Simulation summary

We ran r2SCAN on Sn2AuIrLa (P4/nmm) and found that its product of resistivity and electron mean free path along the least favourable axis is 26.8 ×10⁻¹⁶ Ω m².
When Zn2Cu3Sr3 (Cmcm) is calculated with r2SCAN, the interband contribution to ε2 at 0.5 eV is 97, the interband contribution to ε2 at 0.75 eV is 62, the interband contribution to ε2 at 1 eV is 34, the interband contribution to ε2 at 1.25 eV is 22, the interband contribution to ε2 at 1.5 eV is 16 and the interband contribution to ε2 at 2 eV is 9.4.
When C16H16O2S (P-1) is calculated with r2SCAN+rVV10, the E(VB) − E(VB−1) is 0.01 eV.
We ran r2SCAN on PtIrHfMg (F-43m) and found that its hafnium 5d density of states at the Fermi energy per eV per hafnium atom is 0.43, its iridium 5d density of states at the Fermi energy per eV per iridium atom is 0.49 and its platinum 5d density of states at the Fermi energy per eV per platinum atom is 0.35.
When C22H12N2 (P21/c) is calculated with r2SCAN+rVV10, the hole effective mass along a is 1.5 m0, the hole effective mass perpendicular to the ab plane is 17 m0 and the effective hole mass parallel to b is 49 m0.
When Tc2Lu5O12 (C2/m) is calculated with r2SCAN, the volume magnetization μ0M is 0.049 T.
We ran r2SCAN on PtNi3Fe (P-1) and found that its intraband plasma frequency is 5.05 eV, its rms Fermi velocity ⟨v_F²⟩^(1/2) is 3.69 ×10⁵ m/s, its interconnect figure of merit ρλ is 10.6 ×10⁻¹⁶ Ω m², its min. plasma freq. is 4.94 eV, its largest intraband plasma frequency is 5.12 eV and its electrical resistivity times electron mean free path (ρ·λ) for transport along the best axis is 9.99 ×10⁻¹⁶ Ω m².
We ran r2SCAN on CuFrH4 (C2/m) and found that its average electron effective mass is 0.94 m0.
When Au2Sr2SbAs (P-6m2) is calculated with r2SCAN+rVV10, the unscreened plasma energy of the conduction electrons is 1.51 eV, the smallest principal Drude plasma energy ħω_p is 0.33 eV, the energy of the lowest-lying plasmon is 12.29 eV, the opaque-surface solar absorptance α_sol is 58 %, the light transmittance τv of a 10 nm layer is 21 % and the energy width ΔE of the hyperbolic window is 0.00 eV.
We ran r2SCAN on Sc8Ta (I4/mmm) and found that its Bader volume averaged over Sc sites is 20.4 Å3 and its Bader volume averaged over Ta sites is 51.7 Å3.
We ran r2SCAN+rVV10 shifted to the HSE06 gap on Na6SnI8 (Fm-3m) and found that its lowest photon energy with direct absorption coefficient α_dir ≥ 10 μm⁻¹ is 3.67 eV, its direct contribution to the absorption coefficient at 589 nm is 0.00 per μm and its photovoltaic efficiency limit of a 0.5 μm film from direct optical transitions is 0.9 %.
When Ac2RuO6 (P21/c) is calculated with HSE06, the calculated band-gap energy is 1.18 eV.